Computed values

Within PBEsol, rutile-structured TiO2 with Ta-for-Ti substitutions and Ti vacancies (4 and 1, respectively, per 12 f.u.) (most stable of the configurations considered, sp. gr. P1, a ≤ b (ideal rutile axes), single domain at 0 K, cell fixed at its stress-free shape and volume) (remark: the same calculation in r2SCAN+rVV10 missed its lab check; the rutile cell can't hold a distortion that may lower it; a very soft mode makes the permittivity uncertain along one axis; functionals disagree on whether it's polar; the cell is polar, so this may be a frozen ferroelectric's response; undoped rutile TiO2 comes out much too soft) is found to have a Tr(ε_static)/3 of 376, a static εr (E ∥ a) of 204, a static permittivity in the b direction of 207 and a static dielectric tensor component εcc of 720.
Al/F co-substituted anatase TiO2 with 1 Al on the Ti sublattice and 1 F on the O sublattice per 16 f.u. (lowest arrangement found, stress-free, space group Pm, the ideal anatase cell's axes a ≤ b, single domain at 0 K and fixed strain) was studied in r²SCAN+rVV10 with PBEsol's Born charges and ε∞ (remark: this method missed its lab check), where its Tr(ε_static)/3 equals 41.9, its static εr (E ∥ a) equals 49.8, its static permittivity in the b direction equals 50.9 and its static dielectric tensor component εcc equals 24.9.
Within r²SCAN+rVV10, monoclinic (P21/c) HfO2 with Al on 12.5% of the cation sites and compensating vacancies on 3.12% of the O sites (clamped to the polar phase's (001) plane at 0% biaxial strain, in its own lowest orientation, one quasi-random Hf28Al4O62 cell) (remark: not checked against measurements) is found to have an average clamped static dielectric constant of 17.5, a static ε^S33 in the film frame, long axis along the normal and twofold axis in the plane of 14.5, a direction-averaged optical permittivity of 4.44, a smallest principal value of εr^S (static) of 14.3, an intermediate principal static κ at fixed strain of 18.1 and a largest principal low-frequency dielectric constant, clamped (fixed strain) of 20.0.
tetragonal (P42/nmc) HfO2 doped with 6.25 at.% Sn (cation basis) (epitaxially strained to the (001) plane of the polar phase at -2% biaxial strain, in its own lowest-energy orientation, single Hf30Sn2O64 SQS) was studied in r2SCAN (remark: the same calculation in r2SCAN+rVV10 missed its lab check; the tetragonal cell is distorted, and is tetragonal only on average), where its average clamped static dielectric constant equals 32.1, its static relative permittivity perpendicular to the film (constant strain, fourfold axis normal to the film) equals 17.0, its smallest principal value of εr^S (static) equals 17.0, its intermediate principal static κ at fixed strain equals 33.0 and its largest principal low-frequency dielectric constant, clamped (fixed strain) equals 46.4.
Mg-doped monoclinic HfO2 (P21/c) with Mg on 3.12% of cation sites and charge-compensating vacancies on 1.56% of O sites (no applied stress, one SQS realization with cell contents Hf31MgO63) was studied in HSE06, where its average clamped static dielectric constant equals 16.7, its smallest principal value of εr^S (static) equals 14.2, its intermediate principal static κ at fixed strain equals 17.3 and its largest principal low-frequency dielectric constant, clamped (fixed strain) equals 18.6.
monoclinic (P21/c) Hf0.5Zr0.5O2 with Mn on 6.25% of the cation sites and compensating vacancies on 3.12% of the O sites (stress-free, one quasi-random Hf15Zr15Mn2O62 cell) was studied in r²SCAN+rVV10, where its average clamped static dielectric constant equals 18.0, its smallest principal value of εr^S (static) equals 15.3, its intermediate principal static κ at fixed strain equals 18.9 and its largest principal low-frequency dielectric constant, clamped (fixed strain) equals 19.9.
Within PBEsol, Gd-doped monoclinic HfO2 (P21/c) with Gd on 6.25% of cation sites and charge-compensating vacancies on 1.56% of O sites (epitaxially strained to the (001) plane of the polar phase at -3% biaxial strain, in its own lowest-energy orientation, single Hf30Gd2O63 SQS) (remark: not checked against measurements) is found to have an average clamped static dielectric constant of 17.1, a static ε^S33 in the film frame, long axis along the normal and twofold axis in the plane of 15.1, a direction-averaged optical permittivity of 4.94, a smallest principal value of εr^S (static) of 14.7, an intermediate principal static κ at fixed strain of 17.8 and a largest principal low-frequency dielectric constant, clamped (fixed strain) of 18.8.
Within LDA, Co-doped monoclinic HfO2 (P21/c) with Co on 6.25% of cation sites and charge-compensating vacancies on 3.12% of O sites (no applied stress, one SQS realization with cell contents Hf30Co2O62) (remark: the gap is narrow, which makes responses unsure) is found to have an average clamped static dielectric constant of 17.1, a smallest principal value of εr^S (static) of 14.4, an intermediate principal static κ at fixed strain of 18.0 and a largest principal low-frequency dielectric constant, clamped (fixed strain) of 19.0.
Gd-doped tetragonal (P42/nmc) Hf0.5Zr0.5O2 with Gd on 6.25% of cation sites and compensating vacancies on 1.56% of O sites (epitaxially strained to the (001) plane of the polar phase at -2% biaxial strain, in its own lowest-energy orientation, single Hf15Zr15Gd2O63 SQS) was studied in PBEsol (remark: the same calculation in r2SCAN+rVV10 missed its lab check), where its average clamped static dielectric constant equals 41.1, its static relative permittivity perpendicular to the film (constant strain, fourfold axis normal to the film) equals 22.7, its smallest principal value of εr^S (static) equals 22.6, its intermediate principal static κ at fixed strain equals 45.2 and its largest principal low-frequency dielectric constant, clamped (fixed strain) equals 55.4.
polar orthorhombic (Pca21) ZrO2 with Zn on 3.12% of the cation sites and Mo on 3.12% of the cation sites (no applied stress, one SQS realization with cell contents Zr30ZnMoO64) was studied in LDA, where its average clamped static dielectric constant equals 26.1, its static dielectric tensor component ε11 at fixed strain, with 1 along the long axis a equals 22.4, its strain-clamped static dielectric constant εbb equals 28.3 and its clamped static relative permittivity along the polar axis c equals 27.6.
Within PBEsol, Sr-doped monoclinic Hf0.5Zr0.5O2 (P21/c) with Sr on 3.12% of cation sites and charge-compensating vacancies on 1.56% of O sites (epitaxially strained to the (111) plane of the polar phase at +3% biaxial strain, in its own lowest-energy orientation, single Zr16Hf15SrO63 SQS) (remark: not checked against measurements) is found to have an average clamped static dielectric constant of 20.9, a strain-clamped static relative permittivity normal to the film, long axis at about 55° and twofold axis at about 55° to the normal, which lies in the obtuse angle of 21.3, a direction-averaged optical permittivity of 5.21, a smallest principal value of εr^S (static) of 17.1, an intermediate principal static κ at fixed strain of 22.0 and a largest principal low-frequency dielectric constant, clamped (fixed strain) of 23.6.
Within PBEsol, La,Al-codoped t-HfO2 (P42/nmc) with 6.25% La and 6.25% Al on the cation sublattice and 3.12% of O sites vacant for charge compensation (no applied stress, one SQS realization with cell contents Hf28La2Al2O62) (remark: the same calculation in r2SCAN+rVV10 missed its lab check; the tetragonal cell is distorted, and is tetragonal only on average) is found to have an average clamped static dielectric constant of 26.7, a smallest principal value of εr^S (static) of 23.8, an intermediate principal static κ at fixed strain of 27.4 and a largest principal low-frequency dielectric constant, clamped (fixed strain) of 28.9.
polar orthorhombic (Pca21) HfO2 with Gd on 3.12% of the cation sites and Nb on 3.12% of the cation sites (no applied stress, one SQS realization with cell contents Hf30GdNbO64) was studied in LDA, where its average clamped static dielectric constant equals 21.7, its static dielectric tensor component ε11 at fixed strain, with 1 along the long axis a equals 19.5, its strain-clamped static dielectric constant εbb equals 24.1 and its clamped static relative permittivity along the polar axis c equals 21.5.
the rutile phase of TiO2 (monodomain epitaxial (111) film, misfit strain 0%, P42/mnm symmetry, a ≤ b in the ideal rutile setting, at 0 K and constant strain) was studied in LDA (remark: the same calculation in r2SCAN+rVV10 missed its lab check; undoped rutile TiO2 comes out much too soft), where its Tr(ε_static)/3 equals 242, its static relative permittivity along the film normal equals 272, its static εr (E ∥ a) equals 196, its static permittivity in the b direction equals 196 and its static dielectric tensor component εcc equals 335.
Al,Ge-codoped m-ZrO2 (P21/c), 12.5% Al and 6.25% Ge per cation site, compensating V_O on 3.12% of O sites (no applied stress, one SQS realization with cell contents Zr26Al4Ge2O62) was studied in r2SCAN, where its average clamped static dielectric constant equals 19.7, its smallest principal value of εr^S (static) equals 17.2, its intermediate principal static κ at fixed strain equals 20.7 and its largest principal low-frequency dielectric constant, clamped (fixed strain) equals 21.1.
an anatase TiO2 supercell of 24 formula units with 2 Ti replaced by In and 1 O vacancy (lowest arrangement found, stress-free, space group Pmm2, the ideal anatase cell's axes a ≤ b, single domain at 0 K and fixed strain) was studied in r²SCAN+rVV10 with PBEsol's Born charges and ε∞ (remark: this method missed its lab check), where its Tr(ε_static)/3 equals 49.8, its static εr (E ∥ a) equals 75.4, its static permittivity in the b direction equals 49.7 and its static dielectric tensor component εcc equals 24.2.
monoclinic (P21/c) Hf0.5Zr0.5O2 (clamped to the polar phase's (101) plane at -2% biaxial strain, in its own lowest orientation, one quasi-random Hf16Zr16O64 cell) was studied in LDA (remark: not checked against measurements; the monoclinic phase is strongly distorted), where its average clamped static dielectric constant equals 24.9, its static permittivity normal to the film (at fixed strain, with its long axis at about 45° to the film's normal, its twofold axis in the film's plane and the normal within its acute angle) equals 21.9, its direction-averaged optical permittivity equals 5.13, its smallest principal value of εr^S (static) equals 16.7, its intermediate principal static κ at fixed strain equals 22.2 and its largest principal low-frequency dielectric constant, clamped (fixed strain) equals 35.8.
Within r²SCAN+rVV10, tetragonal (P42/nmc) Hf0.5Zr0.5O2 with Bi on 12.5% of the cation sites and compensating vacancies on 3.12% of the O sites (stress-free, one quasi-random Hf14Zr14Bi4O62 cell) (remark: this method missed its lab check; the tetragonal cell is distorted, and is tetragonal only on average) is found to have an average clamped static dielectric constant of 37.3, a smallest principal value of εr^S (static) of 23.3, an intermediate principal static κ at fixed strain of 37.5 and a largest principal low-frequency dielectric constant, clamped (fixed strain) of 51.3.
Within LDA, tetragonal (P42/nmc) HfO2 with Sc on 6.25% of the cation sites and compensating vacancies on 1.56% of the O sites (clamped to the polar phase's (111) plane at +1% biaxial strain, in its own lowest orientation, one quasi-random Hf30Sc2O63 cell) (remark: the same calculation in r2SCAN+rVV10 missed its lab check; the tetragonal cell is distorted, and is tetragonal only on average) is found to have an average clamped static dielectric constant of 30.0, a static permittivity normal to the film at fixed strain, with its fourfold axis at about 55° to the film's normal of 28.8, a smallest principal value of εr^S (static) of 20.8, an intermediate principal static κ at fixed strain of 33.1 and a largest principal low-frequency dielectric constant, clamped (fixed strain) of 36.2.
Within HSE06, tetragonal (P42/nmc) ZrO2 with Sc on 3.12% of the cation sites and F on 1.56% of the anion sites (stress-free, one quasi-random Zr31ScO63F cell) (remark: the same calculation in r2SCAN+rVV10 missed its lab check) is found to have an average clamped static dielectric constant of 55.5, a smallest principal value of εr^S (static) of 18.4, an intermediate principal static κ at fixed strain of 68.6 and a largest principal low-frequency dielectric constant, clamped (fixed strain) of 79.4.
Within r²SCAN+rVV10, monoclinic (P21/c) HfO2 with N on 3.12% of the anion sites and compensating vacancies on 1.56% of the O sites (clamped to the polar phase's (111) plane at +2% biaxial strain, in its own lowest orientation, Hf32O61N2 cell) (remark: not checked against measurements) is found to have an average clamped static dielectric constant of 18.2, a strain-clamped static relative permittivity normal to the film, long axis at about 55° and twofold axis at about 55° to the normal, which lies in the obtuse angle of 18.9, a direction-averaged optical permittivity of 4.78, a smallest principal value of εr^S (static) of 15.5, an intermediate principal static κ at fixed strain of 19.1 and a largest principal low-frequency dielectric constant, clamped (fixed strain) of 20.1.
CaHfO3 crystallized in a perovskite lattice (film with +3% equibiaxial strain in the (001) plane, P21/m symmetry, axes apc ≤ bpc, monodomain, cell fully clamped, 0 K) was studied in LDA (remark: not checked against measurements), where its Tr(ε_static)/3 equals 62.9, its static relative permittivity along the film normal equals 21.7, its static εr (E ∥ a) equals 43.0, its static permittivity in the b direction equals 124 and its static dielectric tensor component εcc equals 21.6.
polar orthorhombic (Pca21) Hf0.5Zr0.5O2 with Sc on 6.25% of the cation sites and compensating vacancies on 1.56% of the O sites ((111) film at +2% biaxial strain, one quasi-random Hf15Zr15Sc2O63 cell) was studied in r2SCAN (remark: not checked against measurements), where its average clamped static dielectric constant equals 26.8, its static dielectric constant normal to the film at fixed strain equals 24.9, its direction-averaged optical permittivity equals 4.81, its static dielectric tensor component ε11 at fixed strain, with 1 along the long axis a equals 21.5, its strain-clamped static dielectric constant εbb equals 28.3 and its clamped static relative permittivity along the polar axis c equals 30.7.
Within LDA, m-phase HfO2 (P21/c) with a titanium content of 12.5% of all cations (epitaxially strained to the (111) plane of the polar phase at +2% biaxial strain, in its own lowest-energy orientation, single Hf28Ti4O64 SQS) (remark: not checked against measurements) is found to have an average clamped static dielectric constant of 21.0, a strain-clamped static relative permittivity normal to the film, long axis at about 55° and twofold axis at about 55° to the normal, which lies in the obtuse angle of 22.2, a direction-averaged optical permittivity of 5.46, a smallest principal value of εr^S (static) of 16.5, an intermediate principal static κ at fixed strain of 23.3 and a largest principal low-frequency dielectric constant, clamped (fixed strain) of 23.3.
Ba-doped tetragonal (P42/nmc) HfO2 with Ba on 3.12% of cation sites and compensating vacancies on 1.56% of O sites (epitaxially strained to the (111) plane of the polar phase at -1% biaxial strain, in its own lowest-energy orientation, single Hf31BaO63 SQS) was studied in PBEsol (remark: the same calculation in r2SCAN+rVV10 missed its lab check; the tetragonal cell is distorted, and is tetragonal only on average), where its average clamped static dielectric constant equals 31.7, its static permittivity normal to the film at fixed strain, with its fourfold axis at about 55° to the film's normal equals 36.4, its smallest principal value of εr^S (static) equals 26.2, its intermediate principal static κ at fixed strain equals 31.6 and its largest principal low-frequency dielectric constant, clamped (fixed strain) equals 37.4.
Within PBEsol, Lu-doped monoclinic Hf0.5Zr0.5O2 (P21/c) with Lu on 6.25% of cation sites and charge-compensating vacancies on 1.56% of O sites (epitaxially strained to the (111) plane of the polar phase at 0% biaxial strain, in its own lowest-energy orientation, single Hf15Zr15Lu2O63 SQS) (remark: not checked against measurements; the monoclinic phase is strongly distorted) is found to have an average clamped static dielectric constant of 25.6, an εr,⊥ (static, clamped), long axis ~55° and twofold axis ~55° to the film's normal, normal within its acute angle of 23.3, a direction-averaged optical permittivity of 5.05, a smallest principal value of εr^S (static) of 17.3, an intermediate principal static κ at fixed strain of 24.4 and a largest principal low-frequency dielectric constant, clamped (fixed strain) of 35.1.
tungsten-doped tetragonal HfO2 (P42/nmc), 12.5% of cation sites occupied by W, with compensating vacancies on 6.25% of cation sites (no applied stress, one SQS realization with cell contents Hf26W4O64) was studied in r2SCAN (remark: the same calculation in r2SCAN+rVV10 missed its lab check; the tetragonal cell is distorted, and is tetragonal only on average), where its average clamped static dielectric constant equals 27.6, its smallest principal value of εr^S (static) equals 24.6, its intermediate principal static κ at fixed strain equals 27.9 and its largest principal low-frequency dielectric constant, clamped (fixed strain) equals 30.4.
Within r2SCAN, P42/nmc tetragonal ZrO2 containing 3.12% zinc and 3.12% tungsten on the metal sites (no applied stress, one SQS realization with cell contents Zr30ZnWO64) (remark: the same calculation in r2SCAN+rVV10 missed its lab check) is found to have an average clamped static dielectric constant of 58.1, a smallest principal value of εr^S (static) of 19.0, an intermediate principal static κ at fixed strain of 74.6 and a largest principal low-frequency dielectric constant, clamped (fixed strain) of 80.8.
Within r²SCAN+rVV10, tetragonal (P42/nmc) ZrO2 with Sc on 12.5% of the cation sites and Nb on 12.5% of the cation sites (stress-free, one quasi-random Zr24Sc4Nb4O64 cell) (remark: this method missed its lab check) is found to have an average clamped static dielectric constant of 46.4, a smallest principal value of εr^S (static) of 19.9, an intermediate principal static κ at fixed strain of 54.8 and a largest principal low-frequency dielectric constant, clamped (fixed strain) of 64.4.
TiO2:Al,Sb (rutile, 4 Al_Ti + 4 Sb_Ti in 8 f.u.) (lowest arrangement found, stress-free, space group P-421m, the ideal rutile cell's axes a ≤ b, single domain at 0 K and fixed strain) was studied in r²SCAN+rVV10 with PBEsol's Born charges and ε∞ (remark: this method missed its lab check; undoped rutile TiO2 comes out much too soft), where its Tr(ε_static)/3 equals 10.6, its static εr (E ∥ a) equals 11.3, its static permittivity in the b direction equals 11.3 and its static dielectric tensor component εcc equals 9.30.
Within r²SCAN+rVV10, Pca2₁ HfO2 with 18.8% Dy on cation sites, compensated by vacancies on 4.69% of O sites (no applied stress, one SQS realization with cell contents Hf26Dy6O61) (remark: the polar phase is strongly distorted) is found to have an average clamped static dielectric constant of 24.3, a static dielectric tensor component ε11 at fixed strain, with 1 along the long axis a of 20.7, a strain-clamped static dielectric constant εbb of 23.4 and a clamped static relative permittivity along the polar axis c of 28.7.
Within HSE06, Pca2_1 Hf0.5Zr0.5O2:(Al,Ce) with 6.25% Al and 3.12% Ce on the cation sublattice and 1.56% charge-compensating V_O on the O sublattice (no applied stress, one SQS realization with cell contents Zr15Hf14Al2CeO63) is found to have an average clamped static dielectric constant of 24.3, a static dielectric tensor component ε11 at fixed strain, with 1 along the long axis a of 20.2, a strain-clamped static dielectric constant εbb of 25.8 and a clamped static relative permittivity along the polar axis c of 27.0.